Simulation summary

When the (11-20) MgCdSSe surface (P3m1) (4.2 Å thick) is calculated with MACE-MPA-0 (machine-learned potential), the surface energy is 0.3 J m-2.
We ran GGA-PBEsol on LaSbO4 (Cmc21) (remark: doubtful) and found that its m_h* (harmonic average over directions) is 2.508 mₑ.
When the (100) RuNbO4 surface (Cmmm) (9.7 Å thick) is calculated with GGA-PBE (remark: doubtful: it includes the strain energy of another functional's geometry), the surface energy is 1.0 J m-2.
When a Ti_Sr (q = 0) center in Sr2TiSnO6 (I4/m) (30-atom host supercell, chemical potentials taken from the elemental phases) is calculated with GGA-PBEsol (remark: doubtful: it includes the strain energy of another functional's geometry), the formation energy E_f is 1.6 eV.
When RuMo2IrSi8 (Cmmm) is calculated with PET-OMAD-S (machine-learned potential), the volume per atom is 15 Å³/atom.
When B2 CeTe is calculated with DFT-LDA, the net magnetization is 0.6 Bohr magnetons per atom.
We ran GW (G0W0@PBE) on rock salt LiCl and found that its theoretical electronic band gap is 9.0 eV. When it is measured, the band gap is 9.5 eV (rock-salt, approximate).
We ran DFT-LDA on MnPd (Pm-3m) and found that its cell length a is 3.007 Å. In experiments on it, a = 3.16 Å (β, CsCl type, approximate).
We ran WC on the (100) TiFeSb4 surface (I422) (10.0 Å thick) and found that its density of states within about 0.2 eV of the Fermi energy is 0.713 states/eV per atom, its spin polarisation near the Fermi level is -12.50 % and its largest local magnetic moment (spin contribution) is 2.618 μB.
We ran DFT-LDA on a V_As (q = 0) center in pyrite-type PdAs2 (supercell size: 24 atoms) and found that its density of states within about 0.4 eV of the Fermi energy is 0.293 states/eV per atom.
When CdZnPF (P-6m2) is calculated with GGA-PBEsol, the volume per atom is 18 Å³/atom.
When a C_N center in NbZrN2 (P-6m2) (1 in every 18 substituted) is calculated with GGA-PBEsol, the density of states within about 0.4 eV of the Fermi energy is 0.379 states/eV per atom.